DFT results

LDA gives the (100) surface of InAl2P3 in Imm2 (4.0 Å film) an electron affinity of 3.90 eV.
HSE06@PBE gives the (010) surface of NaLiAl2O4 in C2/m (7.1 Å film) an electron affinity of 1.84 eV.
LDA gives a sheet of GeBiSbTe4 in R3m (1 layer) (remark: doubtful) an electron affinity of 4.97 eV.
HSE06+D4 gives the (101) surface of ZnGa2S4 in I-42m (18.6 Å film) an electron affinity of 3.97 eV.
PBE gives the (0001) face of SiGe in P-6m2 (H-passivated thin film, t = 12.9 Å) an electron affinity of 3.62 eV.
HSE06 gives a 2D form of Sb2Te3 in R-3m (1 ML) an electron affinity of 4.09 eV.
PBE predicts that the (11-20) face of CuPt-ordered AlInP2 in R3m (4.0 Å thick) has an electron affinity of 3.85 eV.
PBEsol gives the (100) face of GaNO4 in I-4 (4.5 Å thick) an electron affinity of 4.60 eV.
LDA gives the (11-20) surface of SnSi3 in P3m1 (4.1 Å film, hydrogen-capped) an electron affinity of 2.97 eV.
PBE predicts that the (110) surface of CuAlTe2 in I-42d (10.8 Å film) has an electron affinity of 4.07 eV.
BLYP+D3(BJ) predicts that a sheet of In2SeS in R3m (3 layers) (remark: doubtful) has an electron affinity of 4.96 eV.
PBEsol+D3 predicts that the (100) face of MgNa2Cl4 in Pbam (13.7 Å thick) has an electron affinity of 2.36 eV.
r2SCAN predicts that the (10-10) face of 2H-SiC (H-passivated thin film, t = 16.1 Å) has an electron affinity of 2.18 eV.
WC predicts that the (100) surface of RbO in Immm (8.3 Å film) has an electron affinity of 0.93 eV.
LDA predicts that the (11-20) face of Zn2MgS3 in P3m1 (7.7 Å thick) has an electron affinity of 3.30 eV.
rev-vdW-DF2 predicts that a sheet of PbSe in Cmcm (4 layers) has an electron affinity of 3.74 eV. In the lab, PbSe (Fm-3m) shows an electron affinity of 4.2 eV.
HSE06 gives the (110) surface of Si in Ia-3 (4.7 Å film, hydrogen-capped) an electron affinity of 2.66 eV.
PBE gives the (100) face of rocksalt GeTe (12.0 Å thick) (remark: doubtful: the cells may differ in a second way, such as a distortion that only some of them made, so their differences needn't come from the stated change) an electron affinity of 3.59 eV. In the lab, GeTe (R3m) shows an electron affinity of 4.2 eV (2e+20 carriers per cm³, from Al-Al2O3-GeTe junction, tunnelling).
SCAN predicts that the (11-20) face of Pb2SSe in P3m1 (7.6 Å thick) has an electron affinity of 3.07 eV.
HSE06@PBE predicts that a 2D form of GaS in R-3m (number of layers: 3) has an electron affinity of 3.64 eV.
HSE06@PBE predicts that a sheet of InGaSeTe in Cm (1 layer) has an electron affinity of 3.91 eV.
SCAN predicts that the (11-20) face of GaAl2As3 in P3m1 (4.0 Å thick) has an electron affinity of 3.71 eV.
PBE+D3(BJ) gives the (11-20) face of ZnCd2Te3 in P3m1 (9.0 Å thick) an electron affinity of 3.63 eV.
LDA gives a sheet of Janus SnSSe in P3m1 (4 layers) (remark: doubtful) an electron affinity of 6.01 eV.
TPSS predicts that a sheet of Sb3GaSe4Te2 (remark: doubtful) has an electron affinity of 4.65 eV.
PBEsol predicts that the (010) face of ZrS2 in P2_1/c (9.5 Å thick) has an electron affinity of 3.39 eV.
WC predicts that the (010) face of AlIn2As3 in Imm2 (6.3 Å thick) has an electron affinity of 4.52 eV.
rev-vdW-DF2 predicts that a 2D form of GaInSSe in P6_3mc (1 ML) (remark: doubtful) has an electron affinity of 4.35 eV.
r2SCAN+D3(BJ) predicts that a 2D form of SnPbO2 in P4/nmm (number of layers: 2) has an electron affinity of 3.66 eV.
HSE06@PBE gives the (100) face of ferroelectric orthorhombic ZrO2 (7.9 Å thick) an electron affinity of 3.01 eV. Experiment gives ZrO2 (phase not stated) an electron affinity of 2.07 eV.
r2SCAN+D3(BJ) predicts that a 2D form of Hf3S2Se2Te2 in C2/m (number of layers: 2) has an electron affinity of 4.94 eV.
PBE gives a 2D form of Bi2Sb2SeTe4S (remark: doubtful) an electron affinity of 4.79 eV.